We ran PBEsol on the (110) surface of Pb2CdSSe2 (I4mm) (11.9 Å film) and found that its E_vac − E_CBM is 4.1 eV.